DFT results

(100)-oriented N1 Ni2 Si2 Sr1 surface (space group I4/mmm), film 9.5 angstroms in thickness | vdW-DF-cx | D(E) averaged from about 0.2 eV below to about 0.2 eV above E_F: 0.485 states/eV per atom
VRuCoGa (space group F-43m), (110) surface, 6.2 Å film | DFT (PBEsol) | D(E) averaged from about 0.2 eV below to about 0.2 eV above E_F: 0.767 states/eV per atom | maximum spin magnetic moment on a single atom: 0.000 μB